Simulation summary

Compound & Symmetry & Theory & Long-time d-shell moment in the paramagnet (maximum over sites) [Bohr magnetons] & Largest instantaneous d-shell moment m_inst [Bohr magnetons] & Mass enhancement factor \\
\hline
trigonal PdNi2InSb & P3m1 & PBEsol+DMFT & 0.094 & 0.982 & 1.282 \\